Calculated properties

Formula & Symmetry & Case & Functional & Surface energy per unit area [J m⁻²] \\
\hline
YZrSb (001) & I4/mmm & top layer Y, then Sb & r2SCAN+rVV10 & 1.1 \\
Sc$_5$Al (110) & Cmmm & top layer half a plane of Sc, then Sc and Sc & DFT-r2SCAN & 1.4 \\
Ca$_5$AgO$_6$ (10-1) & C2/m & top layer O, then Ca$_5$AgO$_4$ & DFT-r2SCAN & 0.7 \\
Fe$_2$NiGa (100) & F-43m & top layer half a plane of FeGa, then FeNi & DFT-r2SCAN & 2.3 \\
β-copper tetraborate (100) & - & top layer O, then B & DFT-r2SCAN & 0.8 \\
Ba$_3$ZrSn$_2$O$_9$ (01-12) & P-3m1 & top layer half a plane of O, then BaSnO, 2 O and BaZrO & DFT-r2SCAN & 1.3 \\
FeCoP & Pnma & (001) surface, ending in Fe over P & DFT-r2SCAN & 2.0 \\
CsCd$_4$As$_3$ (001) & P4/mmm & top layer half a plane of Cs, then As & r2SCAN+rVV10 & 0.3 \\